DFT results

PBEsol (partly with r²SCAN force constants) + T-matrix and Boltzmann transport run on monoclinic Ga₂O₃, vacancy on O's site, oxygen site of coordination number 4, charge state +2, defects at 1E20/cm3, phonon scattering by carriers ignored (remark: the same calculation in r2SCAN missed its lab check on dopants that give free carriers; the defect's scattering is probably a little low; the longest shear waves are probably too slow; a lower structure may have been missed; this charge state may not be the stable one) finished: mean defect-induced phonon scattering rate at 1 THz = 0.73 ns⁻¹
hybrid DFT (HSE06) run on CuAu-I Ga₀.₅Al₀.₅As, Au_Ga center, ordered structure, atoms exchanged with the bulk elements (remark: not checked against measurements) finished: E_form (E_F at midgap) = 2.32 eV, most stable charge state with the Fermi level at midgap = -1 e, ΔE_f(q = +1) with the Fermi energy at the VBM = 2.45 eV, ΔE_f(q = 0) with the Fermi energy at the VBM = 2.71 eV, ΔE_f(q = -1) with the Fermi energy at the VBM = 3.24 eV, ΔE_f(q = -2) with the Fermi energy at the VBM = 4.21 eV